ordered Hf₀.₅Zr₀.₅CoB₃ (No. 12) | MACE-MPA-0 (machine-learned potential) | bulk modulus B0 267 GPa
CuPt₅Co₄ (No. 123) | EAM (force field) | bulk modulus B0 227 GPa
Cu₅Pt₄Co₃ (No. 156), constrained to the Co₃Ag₄Cu₅ lattice | GGA-PBEsol | bulk modulus B0 187 GPa
AgNiSn (F-43m) | DFT-LDA | bulk modulus B0 128 GPa
Ga₂HgCu₂S₅ (No. 8) | MACE-MPA-0 (machine-learned potential) | bulk modulus B0 63 GPa
ordered Cs₁.₅K₀.₅AgAs (No. 6), constrained to the Cs₃KAg₂P₂ lattice | HSE | bulk modulus B0 22 GPa
GaNiRuLi (No. 216) | GGA-PBEsol | bulk modulus B0 160 GPa
Mn5Pt (P-62m) | GGA-PBEsol | bulk modulus B0 312 GPa
CaInZnSi2 (I-4m2) | HISS | bulk modulus B0 64 GPa
ZrTa₄CrB₆ (No. 10) | MACE-MPA-0 (machine-learned potential) | bulk modulus B0 278 GPa
GaAg₃Ca₂ (No. 166) | HSE | bulk modulus B0 53 GPa
ordered K₀.₅Rb₂.₅CuBr₂ (No. 12) | GGA-PBEsol | bulk modulus B0 12 GPa